Simulation summary

CdZnSn2O6 (P-1) | HSEsol | theoretical minimum direct band gap 3.20 eV | theoretical band gap with SOC 3.11 eV | density ρ 6.93 g cm⁻³ | formation energy with respect to competing phases 28 meV per atom
Li2ZrN2 (P-3m1), neutral N vacancy | r2SCAN meta-GGA | net moment change per monovacancy (ΔM_vac) 0.00 μ_B
Pt8CsSi8 (P422, #89) | r2SCAN meta-GGA | heat of formation -0.64 eV atom⁻¹
Al2ScSe4 (R-3m, #166) | vdW-DF-cx | volume 23.8 Å3/atom
K7Pb4CuI16 (Pm) | HSEsol | density ρ 4.09 g cm⁻³ | formation energy with respect to competing phases 20 meV per atom
LiSrSc2Zn6 (R3m) | r2SCAN+rVV10 | volume 19.1 Å3/atom
TiAcGe3 (P63/mmc, #194) | r2SCAN meta-GGA | theoretical band gap E_g 0.00 eV
AlAg9Ru10Zr5Sc10(001) surface (I4, #79), slab: large | BEEF-vdW, on RPBE's structures | energy of adsorption E_ad of hydrogen at the BEEF-vdW level -0.21 eV | CO adsorption energy (BEEF-vdW) -0.53 eV | ΔΔE_ads(H − CO) from DFT with BEEF-vdW 0.32 eV
ZrGe2O6 (P-31m, #162) | r2SCAN meta-GGA | density ρ 5.87 g cm⁻³ | formation energy with respect to competing phases 35 meV per atom | energy of cohesion 5.83 eV atom⁻¹
Ga2Na2SiSe6 (I4/mcm, #140) | r2SCAN+rVV10 | magnetic moment 0.00 μ_B/atom
Ga3Y14NaS12 (Cm, #8) | r2SCAN meta-GGA | density ρ 4.63 g cm⁻³ | formation energy with respect to competing phases 25 meV per atom | energy of cohesion 5.38 eV atom⁻¹ | electronic density of states at the Fermi level N(E_F) 0.23 per eV per atom
NbCu2CsSe2S2 (Cc, #9) | r2SCAN+rVV10 | density ρ 4.61 g cm⁻³ | formation energy with respect to competing phases 1 meV per atom | energy of cohesion 4.37 eV atom⁻¹
Zr (Fm-3m, #225), no spin | r2SCAN meta-GGA | density ρ 6.49 g cm⁻³ | energy of cohesion 5.62 eV atom⁻¹ | electronic density of states at the Fermi level N(E_F) 1.431 per eV per atom; vs measured: Zr (P63/mmc): cohesive energy 6.31 eV per atom (heat of atomization); Zr (α, hcp, P63/mmc): density 6.5 g/cm³ (298 K)
In2RbCsTe4 (P4/nbm, #125) | r2SCAN+rVV10 | heat of formation -0.91 eV atom⁻¹
SnMgN2 (P3m1, #156) | r2SCAN+rVV10 | volume 12.4 Å3/atom
Cd8V16C11(0001) surface (R-3m, #166) | r2SCAN meta-GGA | WF 4.39 eV
Sr7Sn10As12 (P-1) | r2SCAN+rVV10 | density ρ 5.52 g cm⁻³ | formation energy with respect to competing phases 19 meV per atom | energy of cohesion 3.67 eV atom⁻¹
Sc17Zr18Re (C2) | DFT (PBEsol) | modulus of elasticity in shear 24 GPa | Young's modulus E 64 GPa
CaMn2(P2O7)2 (P1) | r2SCAN+U | maximum magnetic moment on an individual atom 3.35 μ_B | μ_0M 0.00 T | energy advantage of parallel spin alignment over the best alternative arrangement -1 meV per magnetic atom
SrMg6Al6Ti2O20 (R-3) | r2SCAN+U | formation energy with respect to competing phases 76 meV per atom
HgAu2K6O2 (Fd-3m, #227) | HSE06 hybrid DFT | theoretical band gap E_g 0.00 eV
TaMg2La2Sr2SbO12(001) surface (P21, #4) | r2SCAN meta-GGA | surface energy γ 1.36 J/m²
Sc2Ca2O5 (P-3m1, #164) | HSE06 hybrid DFT | theoretical minimum direct band gap 5.40 eV
IrCu2Zn (R3m), (0001) surface, sites: 1 | RPA, on RPBE's structures | CO adsorption energy (RPA) -0.69 eV